Computed values

## TlCuPuBr5 (C2/c, monoclinic)
r²SCAN+U results
V/N: 35 Å^3/atom

## Tb4ZrAl15 (R-3m, rhombohedral)
r2SCAN results
V/N: 19 Å^3/atom

## La4Rh2In5 (P2/m, monoclinic)
r2SCAN results
V/N: 27 Å^3/atom

## CaGa2 (Imma, orthorhombic)
r2SCAN results
V/N: 21 Å^3/atom

## Y4RuGa12 (Im-3m, cubic)
r2SCAN results
V/N: 18 Å^3/atom

## Sr2Tc2Si2C (C2/m, monoclinic)
r2SCAN results
V/N: 20 Å^3/atom

## Rb3InSe3 (C2/m, monoclinic)
r²SCAN+rVV10 results
V/N: 37 Å^3/atom

## Mg6Ge2Si (Immm, orthorhombic)
r2SCAN results
V/N: 21 Å^3/atom

## K3PmDy2O6 (C2/m, monoclinic)
r2SCAN results
V/N: 16 Å^3/atom

## Ni2Rh6Zn (C2/c, monoclinic)
r2SCAN results
V/N: 13 Å^3/atom

## Ca2Pd2Pt6P (Amm2, orthorhombic)
r2SCAN results
V/N: 18 Å^3/atom

## CaPt6B4 (P-3m1, trigonal)
r2SCAN results
V/N: 15 Å^3/atom

## TiNiGe half-Heusler
r2SCAN results
V/N: 15 Å^3/atom

## Y2PCl2 (P-3m1, trigonal)
r²SCAN+rVV10 results
V/N: 25 Å^3/atom

## Ta2V4C3As3 (C2/c, monoclinic)
r2SCAN results
V/N: 13 Å^3/atom

## Sr2InBi4 (I4/mmm)
r²SCAN+rVV10 results
V/N: 34 Å^3/atom